Ge3Si3N8 (P-6), +3.6% biaxial strain in the (0001) plane | DFT-LDA (remark: doubtful) | directionally averaged hole effective mass (harmonic mean) 1.835 m0
rhombohedral Cs$_4$BaBr$_6$ (R$\bar{3}$c), uniaxial [11$\bar{2}$0] strain of +2.4% | GGA-PBEsol (remark: doubtful) | directionally averaged hole effective mass (harmonic mean) 1.574 m0
periclase (MgO) | GGA-PBEsol | directionally averaged hole effective mass (harmonic mean) 0.840 m0
orthorhombic Sr$_2$OBr$_2$ (Cmmm), constrained to the Sr$_2$OCl$_2$ lattice | GGA-PBE | directionally averaged hole effective mass (harmonic mean) 1.348 m0
orthorhombic HfZr$_2$SnO$_8$ (C222) | GGA-PBE (remark: doubtful) | directionally averaged hole effective mass (harmonic mean) 3.238 m0
tetragonal Cd$_4$HgS$_5$ (I$\bar{4}$m2) | GGA-PBE | directionally averaged hole effective mass (harmonic mean) 0.230 m0
trigonal In$_3$Ga$_2$BN$_6$ (P3m1), pressure: 5 GPa | GGA-PBE (remark: doubtful: the gap is so narrow that the bands may be inverted) | directionally averaged hole effective mass (harmonic mean) 0.202 m0
Al3SbAs2 (Imm2) | LAK (remark: doubtful) | directionally averaged hole effective mass (harmonic mean) 0.267 m0
Pb2ZrTiO6 (P4/mmm), at 6 GPa | GGA-PBE | directionally averaged hole effective mass (harmonic mean) 0.446 m0
BiSbTa$_2$O$_4$S$_4$, 2D sheet | GGA-PBEsol | directionally averaged hole effective mass (harmonic mean) 0.351 m0
Pb2HfTiO6 (P4/mmm) | r²SCAN | directionally averaged hole effective mass (harmonic mean) 0.466 m0
cubic RbKPtI$_6$ (F$\bar{4}$3m), uniaxial [111] strain of +1.5% | GGA-PBE (remark: doubtful: the gap is so narrow that the bands may be inverted) | directionally averaged hole effective mass (harmonic mean) 0.749 m0